Simulation summary

Within rev-vdW-DF2//r2SCAN+rVV10, the reaction O-H* + HfCpCl3 → O-Hf(C5H5)Cl2* + HCl (HfCpCl3 = trichloro(cyclopentadienyl)hafnium) on OH- and NH-terminated β-Si3N4(0001) (6.0 OH/nm², 6.0 NH/nm²) (in-plane cell area 1.50 nm²) (remark: not checked against measurements; the gaseous product is hardly bound there; the slab has a lower form) is found to have a reaction energy (from the separated reactants to the adsorbed products) of 0.04 eV.
In single atom on pristine 1H-phase WSe2 monolayer, free-standing (adsorbed state, 81-atom supercell of the sheet) was studied in HSE06+rVV10 on r2SCAN+rVV10 geometries (remark: the spin state depends on the k-mesh), where its highest filled level relative to the vacuum (on the atom's side) equals -3.46 eV and its lowest empty level relative to the vacuum (on the atom's side) equals -3.15 eV.